At the r2SCAN level, a (10-10)-oriented YNi3Sn2 surface (space group P-62m, no. 189) (remark: on (10−10), C next to Y, H to Ni and Y) shows a r2SCAN CH4* dissociation barrier of 1.25 eV, an activation barrier E_a for dissociative adsorption of CH4(g) calculated with the r2SCAN functional of 1.102 eV and a r2SCAN transition-state energy for CH4 dissociation of 1.10 eV.
According to r2SCAN, a (10-10)-oriented Zr5Sn3Si surface (space group P63/mcm, no. 193) (remark: on (10−10), next to Zr) has a r2SCAN CH4* dissociation barrier of 0.43 eV, an activation barrier E_a for dissociative adsorption of CH4(g) calculated with the r2SCAN functional of 0.327 eV, a DFT-r2SCAN energy of side-by-side CH4 dissociation products of -0.45 eV and a r2SCAN transition-state energy for CH4 dissociation of 0.33 eV.
At the r2SCAN level, the (201) surface of TiTa2B2 (space group P4/mbm) (remark: on (201), C next to Ta and Ti, H to B, Ta and Ti) shows a r2SCAN CH4* dissociation barrier of 0.56 eV, an activation barrier E_a for dissociative adsorption of CH4(g) calculated with the r2SCAN functional of 0.379 eV, a DFT-r2SCAN energy of side-by-side CH4 dissociation products of -1.51 eV and a r2SCAN transition-state energy for CH4 dissociation of 0.38 eV.
At the r2SCAN level, a (0001)-oriented Dy2PdZn16 surface (space group R3m, no. 160) (remark: on the DyZn3 side of (0001), C next to Dy, H to Dy and Zn) shows a r2SCAN CH4* dissociation barrier of 1.42 eV, an activation barrier E_a for dissociative adsorption of CH4(g) calculated with the r2SCAN functional of 1.245 eV and a r2SCAN transition-state energy for CH4 dissociation of 1.25 eV.
At the r2SCAN level, a (001)-oriented Ba9Nb10O30 surface (space group P-1, no. 2) (remark: on the NbO2 side of (001), next to Nb) shows a r2SCAN CH4* dissociation barrier of 1.06 eV, an activation barrier E_a for dissociative adsorption of CH4(g) calculated with the r2SCAN functional of 0.809 eV, a DFT-r2SCAN energy of side-by-side CH4 dissociation products of 0.52 eV and a r2SCAN transition-state energy for CH4 dissociation of 0.81 eV.